DFT results

- CoSi₂₆C₂₇ (space group F4̄3m, #216), element: Co, hole: whole: r2SCAN, with a whole hole (remark: may be 1 to 2 eV off in a magnet with no gap) first inflection point of the Co K-edge with a full core hole 7716.8 eV, position of the lowest-energy peak in the cobalt K-edge X-ray absorption spectrum calculated with a full 1s core hole 7717.5 eV, energy of the strongest Co K-edge peak (full core hole) 7734.0 eV